DFT results

## SrMg2N2 (P-3m1)
r2SCAN results
bulk elastic modulus: 103 GPa

## LuH2Br (R-3m, #166)
rVV10 results
remark: without LO-TO splitting
highest Γ-point phonon frequency: 1265 cm-1

## Ni5Ti (Cmmm, #65), uniaxially strained by -1% along [001]
HSE06 results
remark: without LO-TO splitting
highest Γ-point phonon frequency: 277 cm-1

## Ga5P2AsBi2 (C2, #5)
r2SCAN results
remark: doubtful: the gap is so narrow that the bands may be inverted
harmonic mean of the directional hole effective masses: 0.048 m_0